Computed values

## Cd₂AsBr (P3m1)
PET-MAD-S 1.6 (machine-learned potential) results
formation energy: -0.5 eV per atom

## Heusler Ru₂AlTi (Fm3̄m), point defect Nb_Al, 25% Nb
r²SCAN results
remark: doubtful
N(E) within ~0.4 eV of EF: 0.388 states/eV per atom

## PdPtTe₄ (001) surface (P2₁/c), 6.6 Å film
GGA-PBEsol results
CBM depth below vacuum: 4.6 eV

## AlFe₄GeO₈ (F4̄3m)
SevenNet-l3i5 (machine-learned potential) results
mean atomic volume: 11 Å³/atom

## AlSc₃, (111) slab, about 10 Å thick, with Zr for the outermost Sc
PBEsol+SOC results
N(E) within ~0.2 eV of EF: 1.334 states/eV per atom

## Ga2Al2GeO8 (C2/m), neutral Cu interstitial, 26-atom cell, from the pure elements
PET-OMat-S (machine-learned potential) results
defect formation energy: 2.8 eV

## Al₃In₅As₂Sb₆ (Pm)
GGA-PBEsol results
mean atomic volume: 31 Å³/atom

## Mg₂SiGeO₆ (Cm)
rigid-ion Morse (force field) results
mean atomic volume: 10 Å³/atom